Simulation summary

When BiZn7O3F13 (P-1, triclinic) is calculated with DD-r2SCANH with spin-orbit coupling, the calculated band gap is 3.87 eV.
We ran GGA-PBEsol on lanthanum dysprosium oxide (Pnma, orthorhombic) and found that its volume is 15.0 Å³/atom.
When AgAsO2F2 (Cmmm, orthorhombic) is calculated with r²SCAN, the density is 5.52 g/cm³, the energy above competing phases is 26 meV/atom and the cohesive energy is 3.65 eV/atom.
When LiCdInO3 (Imm2, orthorhombic) is calculated with r²SCAN, the density is 6.63 g/cm³, the energy above competing phases is 28 meV/atom and the cohesive energy is 3.94 eV/atom.